| Formula | Space group | Theory | Result |
|---|---|---|---|
| InNbRu2 | Fm-3m | DFT (r2SCAN) | electrons per atom (filled shells, Ru 4d) 7.4; band centre from the Fermi level (filled shells, Ru 4d) -2.88 eV; electrons per atom (filled shells, Nb 4d) 3.9; band centre from the Fermi level (filled shells, Nb 4d) -3.51 eV; electrons per atom (filled shells, In 5s) 1.0; band centre from the Fermi level (filled shells, In 5s) -7.22 eV |
| TiSnAs | P4/nmm | DFT (r2SCAN) | mean Bader basin volume (Ti) 10.7 Å³; mean Bader basin volume (Sn) 26.8 Å³; mean Bader basin volume (As) 25.4 Å³ |